Calculated properties

substitutional F on the O site in amorphous Ga-Zn-O (Ga:Zn = 1:2), O site with Ga–O = 1.82 Å and Zn–O = 1.92, 1.99 Å before defect formation, EF = E_CBM, chemical potentials from ½F2 and ½O2 by HSE06 (relaxed in HSE06) (remark: a learned potential made the glass; not checked against measurements; one site in one model; includes a lasting rearrangement of the glass) -> formation energy (charge -1) 0.64 eV
Cl occupying a Si site at the coincidence-site-lattice Σ5 (310)[001] symmetric tilt boundary in fluorite NiSi2, most stable site, solute coverage of 1 atom per 0.92 nm² by r2SCAN -> shortest Cl-Si distance from the solute 2.15 Å, shortest Cl-Ni distance from the solute 2.18 Å, Bader charge of the Cl solute -0.75 e, Voronoi volume of the Cl solute 19.9 Å³
elementary step CH2N* → HCN* + H* at the N/Ti-terminated (100) surface of TiN by rev-vdW-DF2 -> C-H distance in the transition state (breaking bond) 2.24 Å, magnitude of the transition state's imaginary frequency (rigid slab) 82 cm-1, net Bader charge on the adsorbate in the transition state -0.61 e, zero-point correction to the forward barrier -0.14 eV
tetragonal (P42/nmc) ZrO2 with Y on 6.25% of the cation sites and Nb on 6.25% of the cation sites, stress-free, one quasi-random Zr28Y2Nb2O64 cell by r²SCAN+rVV10 -> density 6.058 g/cm³, effective polar phonon frequency 221 cm-1
V_O at the 180° domain wall parallel to (010) in the polar orthorhombic Pca2₁ phase of ZrO2, opposite tetragonal distortion in the two domains, polar layers in registry, Pbca at the wall, q = 0, defect at (0.25, 0.75, 0.25) in the paraelectric parent cell, 3-fold O site, areal defect density 1/(54 Å²) by r²SCAN+rVV10 (remark: not checked against measurements) -> binding energy to the wall (positive if they attract) 0.015 eV, size of its energy difference between the two domains 0.001 eV
H/Si(100)-(2×1) at one H per dimer atom, reaction Si-H* + HfCpCl3 → Si-Cl* + HfH(C5H5)Cl2 (HfCpCl3 = trichloro(cyclopentadienyl)hafnium), lateral cell area 1.18 nm², under 10 Pa of gas by transition-state theory on ωB97M-V//r²SCAN+rVV10 (remark: r2SCAN+rVV10 missed its lab check on sticking probabilities) -> log10 of the net rate per site in s⁻¹, ignoring competing reactions (150 °C) -10.0, log10 of the net rate per site in s⁻¹, ignoring competing reactions (250 °C) -8.4, log10 of the net rate per site in s⁻¹, ignoring competing reactions (350 °C) -7.4, log10 of the net rate per site in s⁻¹, ignoring competing reactions (450 °C) -6.5
α-GaN, V(Ga)-H(i), charge 0, spin 1, about Cs symmetry, nucleus: Ga with 4 N at 1.93 to 1.95 Å, 1.93 Å from the atom with the most spin, mean of 2 alike, the lower in isotropic coupling's size of 2 such by HSE06 (remark: the isotropic part lacks core polarization) -> isotropic ⁶⁹Ga hyperfine coupling a -50.4 MHz, axial ⁶⁹Ga hyperfine coupling b (A∥ = a + 2b) 0.40 MHz
reaction H2* + Cl* → HCl* + H* on Mo(110) by RPBE//rev-vdW-DF2 (remark: not checked against measurements) -> reaction energy (each species adsorbed separately) 1.31 eV